DFT results

p(2×2)-O/Ir(111) (0.25 ML, fcc hollow), Co atom (in C10H10Co2O4; bonded to 5 C and Co) of reacted dicobalt hexacarbonyl tert-butylacetylene (split into C10H10Co2O4 (on Ir), CO (on Ir and O) and CO2 (with O from the slab, with no bond to the surface)), coverage 0.98 per nm² by r2SCAN+rVV10 (remark: other products may be lower) => shortest bond length Co-C 1.74 Å, longest bond length Co-C 2.18 Å, bond length Co-Co 2.47 Å, height above the adsorbate-free surface's top heavy atom 1.1 Å